compound & symmetry & case & functional & cell parameter a [Å] & lattice constant b [Å] & unit cell dimension c [Å] & D_calc [g/cm3] & ⟨dNN⟩ [Å] & smallest first-neighbour distance of silicon [Å] \\
\hline
CSi2 & C2/m & -1.6% biaxial strain in the (100) plane & DFT-PBE & 11.35 & 3.181 & 4.812 & 2.878 & 1.809 & 1.932 \\